Calculated properties

Crystal; Symmetry; Functional; Result
orthorhombic BaMg4Pd; Pmma; r2SCAN meta-GGA; "single-crystal elastic constant C44 23.5 GPa; single-crystal elastic constant C55 16.3 GPa; single-crystal elastic constant C66 27.9 GPa"
monoclinic Rb3K2TlBr6; C2/m; r2SCAN+rVV10; single-crystal elastic constant C46 -3.6 GPa
hexagonal Sc2IrGa3; P63/mmc; r2SCAN meta-GGA; "single-crystal elastic constant C11 223 GPa; single-crystal elastic constant C12 70.2 GPa; single-crystal elastic constant C13 86.8 GPa; single-crystal elastic constant C33 276 GPa; single-crystal elastic constant C44 114 GPa"
orthorhombic LaRhSb; Pnma; r2SCAN meta-GGA; "single-crystal elastic constant C44 44.7 GPa; single-crystal elastic constant C55 41.9 GPa; single-crystal elastic constant C66 42.7 GPa"
cubic Ce4Rh12Si; Im-3m; r2SCAN meta-GGA; "single-crystal elastic constant C11 249 GPa; single-crystal elastic constant C12 151 GPa; single-crystal elastic constant C44 30.0 GPa"
monoclinic C7H5MnNO5; P21/c; r2SCAN+rVV10; single-crystal elastic constant C46 6.8 GPa
tetragonal VMoNi2; P4/mmm; r2SCAN meta-GGA; "single-crystal elastic constant C11 302 GPa; single-crystal elastic constant C12 243 GPa; single-crystal elastic constant C13 177 GPa; single-crystal elastic constant C33 371 GPa; single-crystal elastic constant C44 152 GPa; single-crystal elastic constant C66 169 GPa"
monoclinic La4Ti3O8S4; C2; r2SCAN meta-GGA; "single-crystal elastic constant C11 129 GPa; single-crystal elastic constant C12 60.9 GPa; single-crystal elastic constant C13 77.4 GPa; single-crystal elastic constant C22 138 GPa; single-crystal elastic constant C23 77.5 GPa; single-crystal elastic constant C33 193 GPa"